Computed values

* bare Cu(111) surface relative to amorphous HfO<sub>2</sub> with 6.7 OH nm⁻², initial uptake of (cyclopentadienyl)tris(dimethylamido)hafnium after the inhibitor methanesulfonic acid (100 Pa; a layer with a one-molecule gap in each cell wherever it stays), precursor gas at 10 Pa: transition-state theory on r2SCAN+rVV10 (no better than guessing on published processes) (remark: this method missed its lab check on sticking probabilities; first steps on ideal surfaces, not a film's selectivity; one patch of a glass that a learned potential made; this approach missed its lab check on selectivity; uptake on Cu(111) is rough; uptake on HfO2 may be too low) decadic logarithm of the uptake rate ratio r(Cu(111))/r(HfO<sub>2</sub>) at 150 °C 17.8, decadic logarithm of the uptake rate ratio r(Cu(111))/r(HfO<sub>2</sub>) at 250 °C 15.3